Simulation summary

NiSeS (#198) | r2SCAN | ΔH_f: -0.3 eV/atom
CdPb4S5 (#71) | HSE06 | ΔH_f: -0.6 eV/atom
GaAl3SbAs3 (#160) | LDA | ΔH_f: -0.3 eV/atom
NbTaGe4 (#12) | r2SCAN | ΔH_f: -0.2 eV/atom
BaMnP2Se8 (P-3) | r2SCAN | ΔH_f: -0.6 eV/atom
NiPt2Te6 (#162) | r2SCAN (remark: doubtful: two programs disagree under PBEsol) | ΔH_f: -0.4 eV/atom
PtW3 (#223) | PBEsol | ΔH_f: 0.0 eV/atom
PdPtCo2Si2 (#99) | HSE06 (remark: doubtful: it includes the strain energy of another functional's geometry) | ΔH_f: -0.4 eV/atom